| compound | symmetry | functional | result |
|---|---|---|---|
| K5P3Sr2 | No. 69 | PBE | formation energy per atom -0.51 eV per atom |
| BaSrHf2O6 | Imm2 | PBEsol | calculated minimum vertical band gap 3.785 eV |